{"formula": "tetragonal Co5Pd3", "sg": "I4/mmm", "case": "Ni_Co (next to 8 Co and 4 Pd), 5% Ni", "xc": "PBEsol", "near-Fermi-level density of states (DOS, window half-width ≈ 0.4 eV) [states/eV per atom]": 1.131, "spin polarization near the Fermi level [%]": -70.70, "max. atomic spin moment ms [μB]": 1.854}
{"formula": "monoclinic Sn4PtS8Se2", "sg": "Cm", "xc": "PET-MAD-S 1.6+D3(BJ) (machine-learned potential)", "V/N [A^3/atom]": 22.8}
{"formula": "Mg2Si", "sg": "Fm-3m", "case": "Nb substituting for Mg, 3.85% Nb", "xc": "r²SCAN+rVV10", "remark": "doubtful: the moment doesn't fit the electron count, so bands are partly filled on this k-mesh", "total spin magnetic moment of the cell [μB]": 2.249, "max. atomic spin moment ms [μB]": 1.271}
{"formula": "tetragonal Y2PdAg", "sg": "P4/mmm", "case": "neutral Vac_Y, 32-atom cell, from the pure elements", "xc": "WC", "remark": "doubtful: it includes the strain energy of another functional's geometry", "defect formation enthalpy ΔHf [eV]": 2.14}
{"formula": "monoclinic CsVCl6 (010)", "sg": "C2/m", "case": "17.2 Å film", "xc": "r2SCAN", "E_surf [J/m^2]": 0.06}
{"formula": "triclinic ordered Cd0.125Zn0.875Se0.125Te0.875", "sg": "P1", "xc": "AM05", "calculated widest DOS gap near the Fermi level EF [eV]": 1.041, "calculated HOMO-LUMO gap [eV]": 1.041}
{"formula": "tetragonal SrPdAuSi2 (100)", "sg": "I-4m2", "case": "4.3 Å film", "xc": "r2SCAN", "average distance from each atom to its closest neighbor [angstrom]": 2.542, "height difference between the highest and lowest nuclei in the film [angstrom]": 2.468, "shortest interatomic distance [angstrom]": 2.404}
{"formula": "trigonal diplatinum silicide", "sg": "P31m", "case": "Nb_Pt (4-fold site), 1 in 18", "xc": "HSE06", "remark": "doubtful: a reported test of magnetic order or of stability may not show what is said of it", "substitution energy E_sub [eV]": 1.91}